Computed values

1. In2N8Si3Zn3 [Pm, #6], uniaxial [100] strain of -1.5%: HSE06@PBE computed band gap 2.03 eV